1. acetone adsorbed on Si0.5Ge0.5(100)-(2×1), with one H on each dimer atom, coverage 0.82 per nm², reacted: C3H7O (with H from the surface, on Si): ωB97M-V//r2SCAN+rVV10 (remark: not checked against measurements; one random arrangement of the alloy; other products may be lower) energy change on reactive adsorption of the gas-phase molecule (negative if exothermic) -1.82 eV
2. Sr(C5Me5)2 adsorbed on α-cristobalite SiO2(101) with 4.9 single silanols per nm², coverage 0.61 per nm², reacted: split into SrC10H15 (on O) and C10H16 (with H from the surface, unbound), 5 Sr-C bonds opened: ωB97M-V//r2SCAN+rVV10 (remark: the same calculation in r2SCAN+rVV10 missed its lab check; other products may be lower) energy change on reactive adsorption of the gas-phase molecule (negative if exothermic) -2.52 eV
3. NO adsorption on Si(100)-2×1 with a single H on each atom of every dimer, coverage 0.85 per nm², reacted: its N on 2 Si, inserted into a surface bond, and in the surface 1 Si-Si bond opened: r2SCAN+rVV10 (remark: not checked against measurements; other products may be lower) energy change on reactive adsorption of the gas-phase molecule (negative if exothermic) -1.43 eV
4. Si(nPr)Cl3 adsorbed on bare TiN(100), coverage 0.86 per nm², reacted: split into SiC3H7Cl2 (on Ti) and Cl (on Ti), 1 Si-Cl bond opened: vdW-DF2 (remark: the same calculation in r2SCAN+rVV10 missed its lab check; other products may be lower) energy change on reactive adsorption of the gas-phase molecule (negative if exothermic) -2.31 eV
5. Pt(MeCp)Me3 adsorbed on bare W(110), coverage 0.88 per nm², reacted: split into PtC8H13 (on W) and CH3 (on W), 3 Pt-C bonds opened: rev-vdW-DF2 (remark: the same calculation in r2SCAN+rVV10 missed its lab check; other products may be lower) energy change on reactive adsorption of the gas-phase molecule (negative if exothermic) -4.20 eV
6. Cl2/cubic TaN(100) adsorption system (bare surface, distorted), coverage 0.65 per nm², reacted: split into 2 × Cl (on Ta), 1 Cl-Cl bond opened: RPBE (remark: the same calculation in r2SCAN+rVV10 missed its lab check; the thin slab distorts; the surface is metastable, as it has a lower form) energy change on reactive adsorption of the gas-phase molecule (negative if exothermic) -5.24 eV
7. SiH(NMe2)3 adsorbed on Ru(0001), with a quarter layer of O in hcp hollows (2×2), coverage 0.99 per nm², reacted: split into SiC6H18N3 (on O) and H (on Ru), 1 Si-H bond opened: r2SCAN+rVV10 (remark: not checked against measurements; other products may be lower) energy change on reactive adsorption of the gas-phase molecule (negative if exothermic) -3.11 eV
8. XeF2 on the bare surface of amorphous InGaZnO4, coverage 0.86 per nm², reacted: split into Xe (on Zn) and 2 × F (on Ga), 2 Xe-F bonds opened: r2SCAN+rVV10 (remark: not checked against measurements; one small patch, and a learned potential made the glass; other products may be lower) energy change on reactive adsorption of the gas-phase molecule (negative if exothermic) -2.98 eV